Computed values

According to an optimally tuned hybrid (PBE-based), Zn2VN3 (space group #36) has a tuned fraction of short-range exact exchange of 14.6 % and a spread of the Wannier function used for tuning of 1.72 Å².

According to r²SCAN, MnCo7 (space group #225) has a cell volume per atom of 11.2 Å^3/atom.

According to r²SCAN, chalcopyrite MgSnAs2 (space group I-42d) has a formation enthalpy of -0.41 eV/atom.

At the r2SCAN+rVV10 level, KBa2Bi2O7 (space group #107) shows a cell volume per atom of 16.7 Å^3/atom.

At the r2SCAN, with a core hole level, CuAsTe (space group Pnma) shows a mean Te 3d5/2 BE (with core hole) of 572.93 eV and a range of Te 3d5/2 core-level binding energies across sites of 0.00 eV.

At the r²SCAN level, Sc2MoGe2 (space group #127) shows a calculated density of 6.11 g/cc, an E_compound − E_competing phases of 62 meV atom⁻¹, a cohesive energy per atom of 4.95 eV/atom and a density of states at the Fermi energy of 0.35 per eV per atom.

According to HSE06+D3, Ba(OH)I (space group #186) has a formation enthalpy of -2.03 eV/atom.

According to r2SCAN+U, NaV3O7 (space group #59) has a compression modulus of 46 GPa.

According to r²SCAN, the (100) facet of perovskite CaHfO3 has a surface energy σ of 1.50 J/m².

According to HSE06, Al2SeO6 (space group P42/mnm) has a cell volume per atom of 8.8 Å^3/atom.

According to Meep, on r2SCAN, Nd2Rh4Sn3 (space group #64) has an extinction ratio of the wire grid at 365 nm of 26.8 dB and a transmission of the wire grid at 365 nm of 65 %.

According to r²SCAN, Y3MnO7 (space group #20) (remark: without LO-TO splitting) has a maximum zone-center phonon frequency (no LO-TO splitting) of 685 cm^-1.

At the r²SCAN level, Pd5Si2 (space group #15) shows a calculated density of 9.49 g/cc, an E_compound − E_competing phases of 40 meV atom⁻¹, a cohesive energy per atom of 4.86 eV/atom and a density of states at the Fermi energy of 0.31 per eV per atom.

At the Boltzmann equation in r2SCAN+U level, SnVO4 (space group #65) (remark: without scattering by spins) shows a κ_lat anisotropy ratio (max/min) at 300 K from BTE calculations using r2SCAN with a Hubbard U correction of 1.73, a κ_lat along the lowest-conductivity axis (T = 300 K, BTE, r²SCAN+U) of 16.27 W/m·K and an average κ_lat (r2SCAN+U, 300 K) of 22.3 W/m·K.

At the HSE06 with spin-orbit coupling where it matters, over all directions level, BaAu2GeSe4 (space group #20) (carriers: electrons) shows an average electron effective mass of 0.50 m₀.

According to r2SCAN+rVV10, the (11-20) surface of Bi2SnSe4 (space group R3m) has a surface energy σ of 0.56 J/m².

According to r2SCANh, AgIn3As2Te2 (space group #42) has a computed energy gap of 0.66 eV.

According to r2SCAN+DMFT at 600 K with a fixed double counting, MnCo3Ge2 (space group #164) has a DMFT-calculated visible light transmission (VLT) through a 10 nm metal layer of 24 %, a band gap in the paramagnetic state (DMFT optics) of 0.0 eV, a DMFT optical spectral weight below 0.5 eV relative to band theory of 61 %, a DMFT absorption coefficient at 5000 nm of 25.5 per μm, a reflectance at a wavelength of 5000 nm from dynamical mean-field theory of 83 % and a flat-surface solar absorptivity calculated by DMFT of 43.4 %.

According to r²SCAN, Y4ZnSe3 (space group #139) has a mean interband contribution to Im ε between 800 and 2500 nm of 20.7, a mean absorption cross section per unit volume of a small sphere in water at wavelengths from 700 to 1350 nm of 9.4 μm² per μm³ and a mean absorption cross section per unit volume of a small sphere in water at wavelengths from 400 to 700 nm of 25.0 μm² per μm³.

According to the Boltzmann equation for a metal (on r2SCAN's electron-phonon coupling, with PBEsol's spin-orbit correction), WRu7 (space group P-6m2) has an electron mean free path λ (300 K) of 6.9 nm, a resistivity due to electron-phonon scattering at 300 K of 15.37 uOhm cm, an electrical resistivity of a square nanowire 8 nm wide at 300 K (r2SCAN, with any SOC correction) of 21.1 uOhm cm, an electron Drude lifetime τD at T = 300 K from r2SCAN, with spin–orbit correction if any of 9.6 fs, a ratio of worst-direction to best-direction resistivity in r2SCAN, after any SOC correction of 1.19 and a r2SCAN electron-phonon resistivity at 300 K in the lowest-resistivity direction, including any SOC correction of 13.73 uOhm cm.

At the Boltzmann equation in PBEsol level, ScAlCO (space group #166) (temperature: 300, grain: 20) shows an average phonon thermal conductivity at 300 K from Boltzmann transport with the PBEsol functional of 14.90 W/m·K, a lowest directional κL at 300 K from the PBEsol phonon Boltzmann transport equation of 14.73 W/m·K, a max/min anisotropy ratio of κ_lat at 300 K from Boltzmann transport calculations using the PBEsol functional of 1.02, a mean relative phonon linewidth at 300 K (BTE, PBEsol) of 2.58 %, a relative contribution of phonon coherences to the lattice thermal conductivity at 300 K (BTE, PBEsol) of 2.17 % and an average lattice thermal conductivity for a grain size of 20 nm at 300 K (BTE, PBEsol) of 5.26 W/m·K.

At the Boltzmann equation in r2SCAN level, MgGa10O16 (space group R3m) shows an off-diagonal share of the lattice thermal conductivity at 300 K from r2SCAN Boltzmann transport of 7.67 %, a lattice thermal conductivity anisotropy ratio κ_max/κ_min at 300 K (BTE, r2SCAN) of 1.08, a minimum principal component of κph(300 K) from the BTE at the r²SCAN level of 12.63 W/m·K, a mean relative phonon linewidth at 300 K (BTE, r2SCAN) of 1.65 % and a Tr(κL)/3 (r2SCAN, T = 300 K) of 13.0 W/m·K.

According to r2SCAN+U, the (11-1) facet of BaMgScF7 (space group #14) has a surface energy σ of 0.53 J/m².

At the r²SCAN level, SrSmGa3O7 (space group #35) shows a formation enthalpy of -2.67 eV/atom.